triclinic Y$_{2}$Th$_{4}$SnSe$_{12}$ in P-1 / r2SCAN+rVV10 / theoretical density: 7.38 g cm⁻³ / energy relative to competing phases: 59 meV/atom / energy of cohesion: 5.54 eV per atom
orthorhombic Fe$_{6}$GeB$_{2}$ in Immm / r2SCAN meta-GGA / theoretical density: 7.63 g cm⁻³ / energy relative to competing phases: 90 meV/atom / energy of cohesion: 5.01 eV per atom / DOS at the Fermi level: 0.56 per eV per atom
tetragonal HfZrFe$_{4}$Si$_{2}$ in P4/mmm / r2SCAN meta-GGA / theoretical density: 9.01 g cm⁻³ / energy relative to competing phases: 223 meV/atom / energy of cohesion: 5.30 eV per atom
tetragonal Cd$_{2}$OsO$_{6}$ in P4$_{2}$/mnm / r2SCAN meta-GGA / theoretical density: 7.22 g cm⁻³ / energy relative to competing phases: 80 meV/atom / energy of cohesion: 4.08 eV per atom
CsBiTe2 in P63/mmc / r2SCAN+rVV10 / theoretical density: 6.15 g cm⁻³ / energy relative to competing phases: -26 meV/atom / energy of cohesion: 2.83 eV per atom
orthorhombic CsHf$_{2}$B$_{6}$ in Pbcm / r2SCAN meta-GGA / theoretical density: 6.06 g cm⁻³ / energy of cohesion: 6.17 eV per atom / DOS at the Fermi level: 0.208 per eV per atom
triclinic Sr$_{4}$TaN$_{4}$ in P-1 / r2SCAN meta-GGA / theoretical density: 5.44 g cm⁻³ / energy relative to competing phases: 4 meV/atom / energy of cohesion: 4.94 eV per atom
Y2Pt4GaPb in P-3m1 / DFT (PBEsol) / theoretical density: 13.16 g cm⁻³ / DOS at the Fermi level: 0.56 per eV per atom